Simulation summary

| Formula | Space group | System | Method | Remark | Result |
|---|---|---|---|---|---|
| cubic ordered In<sub>0.25</sub>Al<sub>0.75</sub>As | P-43m | Co substitutional on Al (Co<sub>Al</sub>), an ordered alloy, with the pure elements as reservoirs | r²SCAN with HSE06 band edges | not checked against measurements | formation energy for E<sub>F</sub> in the middle of the band gap 1.77 eV; most stable charge state with the Fermi level at midgap -1 e |
| cubic ordered ZnSe<sub>0.25</sub>S<sub>0.75</sub> | P-43m | Na substitutional on Zn (Na<sub>Zn</sub>), an ordered alloy, with the pure elements as reservoirs | HSE06 | a lower state may be missing; not checked against measurements | formation energy for E<sub>F</sub> in the middle of the band gap 0.66 eV; most stable charge state with the Fermi level at midgap -1 e; defect formation energy ΔH<sub>D</sub>,q (q = -1, E<sub>F</sub> = E<sub>V</sub>) 2.18 eV |
| tetragonal ordered AlSb<sub>0.5</sub>As<sub>0.5</sub> | P-4m2 | interstitial F (F<sub>i</sub>), an ordered alloy, with the pure elements as reservoirs | r²SCAN+rVV10 with HSE06 band edges | a lower state may be missing; not checked against measurements | formation energy for E<sub>F</sub> in the middle of the band gap -3.39 eV; most stable charge state with the Fermi level at midgap -1 e |
| rutile MgF2 | P42/mnm | Au on Mg's site, with the pure elements as reservoirs | r²SCAN with HSE06 band edges | not checked against measurements | formation energy for E<sub>F</sub> in the middle of the band gap 9.75 eV; most stable charge state with the Fermi level at midgap 0.00 e |
| Al<sub>2</sub>MgO<sub>4</sub> spinel | - | interstitial K (K<sub>i</sub>), with the pure elements as reservoirs | rev-vdW-DF2 with HSE06 band edges | a lower state may be missing; not checked against measurements | formation energy for E<sub>F</sub> in the middle of the band gap 5.63 eV; most stable charge state with the Fermi level at midgap 1 e |
| cubic ordered Mg<sub>0.75</sub>Cd<sub>0.25</sub>Te | P-43m | Hf substitutional on Cd (Hf<sub>Cd</sub>), an ordered alloy, with the pure elements as reservoirs | r²SCAN+rVV10 with HSE06 band edges | not checked against measurements | formation energy for E<sub>F</sub> in the middle of the band gap 0.99 eV; most stable charge state with the Fermi level at midgap 2 e |
| rhombohedral Bi<sub>2</sub>Se<sub>3</sub> | R-3m | interstitial Mo (Mo<sub>i</sub>), with the pure elements as reservoirs | rev-vdW-DF2 with HSE06 band edges | a lower state may be missing; not checked against measurements | formation energy for E<sub>F</sub> in the middle of the band gap 0.99 eV; most stable charge state with the Fermi level at midgap 3 e |
| zinc-blende CdS | F-43m | interstitial Mn, with the pure elements as reservoirs | r²SCAN with HSE06 band edges | a lower state may be missing; not checked against measurements | formation energy for E<sub>F</sub> in the middle of the band gap -0.65 eV; most stable charge state with the Fermi level at midgap 2 e |
| Si2CN4 | Aea2 | Sr on Si's site, with the pure elements as reservoirs | r²SCAN with HSE06 band edges | not converged with the cell's size; not checked against measurements | formation energy for E<sub>F</sub> in the middle of the band gap 2.20 eV; most stable charge state with the Fermi level at midgap -2 e |
| monoclinic Al<sub>3</sub>YN<sub>4</sub> | Cm | Pt substitutional on Y (Pt<sub>Y</sub>), an ordered alloy, with the pure elements as reservoirs | r²SCAN with HSE06 band edges | not checked against measurements | formation energy for E<sub>F</sub> in the middle of the band gap 5.41 eV; most stable charge state with the Fermi level at midgap 0.00 e |
| macedonite (TiPbO<sub>3</sub>) | - | Ir substitutional on Ti (Ir<sub>Ti</sub>), with the pure elements as reservoirs | HSE06 | a hybrid suits this metal reservoir poorly; not checked against measurements | formation energy for E<sub>F</sub> in the middle of the band gap 8.52 eV; most stable charge state with the Fermi level at midgap -1 e; defect formation energy ΔH<sub>D</sub>,q (q = +2, E<sub>F</sub> = E<sub>V</sub>) 7.17 eV; defect formation energy ΔH<sub>D</sub>,q (q = +1, E<sub>F</sub> = E<sub>V</sub>) 7.60 eV; defect formation energy ΔH<sub>D</sub>,q (q = 0, E<sub>F</sub> = E<sub>V</sub>) 8.70 eV; defect formation energy ΔH<sub>D</sub>,q (q = -1, E<sub>F</sub> = E<sub>V</sub>) 10.08 eV |
| stibnite (Sb<sub>2</sub>S<sub>3</sub>) | - | Ba substitutional on Sb (Ba<sub>Sb</sub>), on the 4c site with 6 S neighbours at a mean 2.84 Å, with the pure elements as reservoirs | r²SCAN+rVV10 with HSE06 band edges | not checked against measurements | formation energy for E<sub>F</sub> in the middle of the band gap -4.16 eV; most stable charge state with the Fermi level at midgap -1 e |
| ferroelectric TaLiO<sub>3</sub> | R3c | Ce substitutional on Li (Ce<sub>Li</sub>), with the pure elements as reservoirs | r²SCAN with HSE06 band edges | not checked against measurements | formation energy for E<sub>F</sub> in the middle of the band gap -3.94 eV; most stable charge state with the Fermi level at midgap 3 e |
| rhombohedral YOF | - | Ca substitutional on Y (Ca<sub>Y</sub>), with the pure elements as reservoirs | HSE06 | a hybrid suits this metal reservoir poorly; not checked against measurements | formation energy for E<sub>F</sub> in the middle of the band gap 2.27 eV; most stable charge state with the Fermi level at midgap -1 e; defect formation energy ΔH<sub>D</sub>,q (q = +2, E<sub>F</sub> = E<sub>V</sub>) 1.94 eV; defect formation energy ΔH<sub>D</sub>,q (q = +1, E<sub>F</sub> = E<sub>V</sub>) 2.90 eV; defect formation energy ΔH<sub>D</sub>,q (q = -1, E<sub>F</sub> = E<sub>V</sub>) 5.59 eV |
| ordered Hf<sub>0.5</sub>Zr<sub>0.5</sub>O<sub>2</sub> | P2<sub>1</sub> | Pb substitutional on Zr (Pb<sub>Zr</sub>), an ordered alloy, with the pure elements as reservoirs | r²SCAN with HSE06 band edges | not checked against measurements | formation energy for E<sub>F</sub> in the middle of the band gap 8.64 eV; most stable charge state with the Fermi level at midgap 0.00 e |
| cubic ordered Ga<sub>0.875</sub>Al<sub>0.125</sub>As | F-43m | Cr substitutional on Al (Cr<sub>Al</sub>), an ordered alloy, with the pure elements as reservoirs | HSE06 | a hybrid suits this metal reservoir poorly; not checked against measurements | formation energy for E<sub>F</sub> in the middle of the band gap 1.81 eV; most stable charge state with the Fermi level at midgap -1 e; defect formation energy ΔH<sub>D</sub>,q (q = +1, E<sub>F</sub> = E<sub>V</sub>) 1.75 eV; defect formation energy ΔH<sub>D</sub>,q (q = 0, E<sub>F</sub> = E<sub>V</sub>) 1.89 eV; defect formation energy ΔH<sub>D</sub>,q (q = -1, E<sub>F</sub> = E<sub>V</sub>) 2.55 eV |
| CdTe | - | interstitial Ru (Ru<sub>i</sub>), with the pure elements as reservoirs | HSE06 | a lower state may be missing; a hybrid suits this metal reservoir poorly; not checked against measurements | formation energy for E<sub>F</sub> in the middle of the band gap 2.60 eV; most stable charge state with the Fermi level at midgap 1 e; defect formation energy ΔH<sub>D</sub>,q (q = +2, E<sub>F</sub> = E<sub>V</sub>) 1.53 eV; defect formation energy ΔH<sub>D</sub>,q (q = +1, E<sub>F</sub> = E<sub>V</sub>) 1.81 eV; defect formation energy ΔH<sub>D</sub>,q (q = 0, E<sub>F</sub> = E<sub>V</sub>) 3.03 eV |
| Al8SbAs7 | F-43m | Te on As's site, an ordered alloy, on the 24g site with 4 Al neighbours at a mean 2.47 Å, with the pure elements as reservoirs | r²SCAN with HSE06 band edges | not checked against measurements | formation energy for E<sub>F</sub> in the middle of the band gap 0.35 eV; most stable charge state with the Fermi level at midgap 1 e |
| CuAu-I Ga$_{0.5}$Al$_{0.5}$As | - | bromine atom occupying an arsenic lattice site, ordered alloy, elemental reference states for all atomic chemical potentials | rev-vdW-DF2 with HSE06 band edges | not checked against measurements | formation energy for E<sub>F</sub> in the middle of the band gap 1.27 eV; most stable charge state with the Fermi level at midgap 2 e |
| tetragonal ordered Mg<sub>0.5</sub>Zn<sub>0.5</sub>Se | P-4m2 | Ge substitutional on Zn (Ge<sub>Zn</sub>), an ordered alloy, with the pure elements as reservoirs | rev-vdW-DF2 with HSE06 band edges | not checked against measurements | formation energy for E<sub>F</sub> in the middle of the band gap 1.79 eV; most stable charge state with the Fermi level at midgap 0.00 e |
| BiSbTe3 | P2/m | Ca on Bi's site, an ordered alloy, with the pure elements as reservoirs | r²SCAN+rVV10 with HSE06 band edges | an unsure finite-size correction; not checked against measurements | formation energy for E<sub>F</sub> in the middle of the band gap -2.96 eV; most stable charge state with the Fermi level at midgap -1 e |
| Ge4SeS3 | P-1 | Er on Ge's site, an ordered alloy, on the 2i site with 3 S neighbours at a mean 2.44 Å, with the pure elements as reservoirs | r²SCAN+rVV10 with HSE06 band edges | the guest's 4f shell is frozen; not checked against measurements | formation energy for E<sub>F</sub> in the middle of the band gap -3.77 eV; most stable charge state with the Fermi level at midgap 1 e |
| cristobalite-like GeSe<sub>2</sub> | I-42d | Ir substitutional on Ge (Ir<sub>Ge</sub>), with the pure elements as reservoirs | r²SCAN+rVV10 with HSE06 band edges | not checked against measurements | formation energy for E<sub>F</sub> in the middle of the band gap 1.94 eV; most stable charge state with the Fermi level at midgap 0.00 e |
| MgZnO2 | Pmc21 | Ga on Mg's site, an ordered alloy, with the pure elements as reservoirs | rev-vdW-DF2 with HSE06 band edges | not checked against measurements | formation energy for E<sub>F</sub> in the middle of the band gap 0.80 eV; most stable charge state with the Fermi level at midgap 1 e |
| cubic ordered Ga<sub>0.25</sub>Al<sub>0.75</sub>P | P-43m | As substitutional on P (As<sub>P</sub>), an ordered alloy, with the pure elements as reservoirs | rev-vdW-DF2 with HSE06 band edges | not checked against measurements | formation energy for E<sub>F</sub> in the middle of the band gap 0.30 eV; most stable charge state with the Fermi level at midgap 0.00 e |
| alpha-quartz GeO<sub>2</sub> | P3<sub>1</sub>21 | interstitial Si (Si<sub>i</sub>), with the pure elements as reservoirs | HSE06 | a lower state may be missing; the guest may have taken a host atom's site; not checked against measurements | formation energy for E<sub>F</sub> in the middle of the band gap -1.96 eV; defect formation energy ΔH<sub>D</sub>,q (q = +3, E<sub>F</sub> = E<sub>V</sub>) -8.94 eV |
| ZrO2 | P42/nmc | B on O's site, with the pure elements as reservoirs | HSE06 | an unsure finite-size correction; not checked against measurements | formation energy for E<sub>F</sub> in the middle of the band gap -0.20 eV |
| InAl3P4 | P-43m | Nb on In's site, an ordered alloy, with the pure elements as reservoirs | rev-vdW-DF2 with HSE06 band edges | not checked against measurements | formation energy for E<sub>F</sub> in the middle of the band gap 1.51 eV; most stable charge state with the Fermi level at midgap 0.00 e |
| rhombohedral TiBaO<sub>3</sub> | - | Ca substitutional on Ba (Ca<sub>Ba</sub>), with the pure elements as reservoirs | r²SCAN with HSE06 band edges | not checked against measurements | formation energy for E<sub>F</sub> in the middle of the band gap 0.33 eV; most stable charge state with the Fermi level at midgap 0.00 e |
| B-Nb<sub>2</sub>O<sub>5</sub> | C2/c | interstitial W (W<sub>i</sub>), with the pure elements as reservoirs | r²SCAN with HSE06 band edges | a lower state may be missing; an unsure finite-size correction; the guest may have taken a host atom's site; not checked against measurements | formation energy for E<sub>F</sub> in the middle of the band gap -5.29 eV; most stable charge state with the Fermi level at midgap 6 e |
| orthorhombic Ta<sub>3</sub>N<sub>5</sub> | Cmcm | interstitial Pd (Pd<sub>i</sub>), with the pure elements as reservoirs | rev-vdW-DF2 with HSE06 band edges | a lower state may be missing; not checked against measurements | formation energy for E<sub>F</sub> in the middle of the band gap 0.93 eV; most stable charge state with the Fermi level at midgap 2 e |
| monoclinic ordered In<sub>0.125</sub>Al<sub>0.875</sub>N | Cm | Re substitutional on In (Re<sub>In</sub>), an ordered alloy, with the pure elements as reservoirs | r²SCAN with HSE06 band edges | not checked against measurements | formation energy for E<sub>F</sub> in the middle of the band gap 2.21 eV; most stable charge state with the Fermi level at midgap 2 e |